Simulation summary

## 4H-silicon carbide, substitutional copper on the silicon site (CuSi), 4H polytype, charge -2, spin 1/2, on the hexagonal site of Si, about Cs symmetry, nucleus: Si with 4 C at 1.81 to 1.91 Å, 3.08 Å from the atom with the most spin, mean of 2 alike
HSE results
remark: the isotropic part lacks core polarization
²⁹Si principal hyperfine coupling constant (smallest in magnitude): -5.96 MHz
median-magnitude eigenvalue of A(²⁹Si): -6.59 MHz
²⁹Si principal hyperfine coupling constant of largest magnitude: -8.91 MHz

## diamond cubic Si [Fd-3m], Al on Si's site next to a vacancy of Si, charge -2, spin 1/2, about C2h symmetry, nucleus: Si with 4 Si at 2.35 to 2.36 Å, 3.98 Å from the atom with the most spin, mean of 4 alike
HSE results
remark: the isotropic part lacks core polarization
²⁹Si principal hyperfine coupling constant (smallest in magnitude): -5.21 MHz
median-magnitude eigenvalue of A(²⁹Si): -5.42 MHz
²⁹Si principal hyperfine coupling constant of largest magnitude: -12.5 MHz

## beta-silicon nitride [P6<sub>3</sub>/m], defect pair of substitutional titanium on the silicon site and a missing nitrogen atom (TiSi–VN), charge -3, spin 1, on the N site with 3 Si at a mean 1.74 Å, about Cs symmetry, nucleus: Si with 4 N at 1.67 to 1.74 Å, 4.96 Å from the atom with the most spin, mean of 2 alike
HSE results
remark: the ground state is unsure; the isotropic part lacks core polarization
²⁹Si principal hyperfine coupling constant (smallest in magnitude): -7.07 MHz
median-magnitude eigenvalue of A(²⁹Si): -7.18 MHz
²⁹Si principal hyperfine coupling constant of largest magnitude: -8.65 MHz

## low quartz (silica), substitutional silver on the silicon site (AgSi), charge -2, spin 1/2, about C2 symmetry, nucleus: Si with 4 O at 1.59 to 1.62 Å, 6.23 Å from the atom with the most spin, mean of 2 alike
HSE results
remark: the isotropic part lacks core polarization
²⁹Si principal hyperfine coupling constant (smallest in magnitude): -0.67 MHz
median-magnitude eigenvalue of A(²⁹Si): -0.73 MHz
²⁹Si principal hyperfine coupling constant of largest magnitude: -1.08 MHz